We ran PBEsol on Sn<sub>5</sub>Ge<sub>3</sub>Si<sub>4</sub> [P3m1, trigonal] (-4.5% strain along [1-100], no Poisson relaxation) (remark: doubtful) and found that its elastic strain energy is 18.43 meV per atom.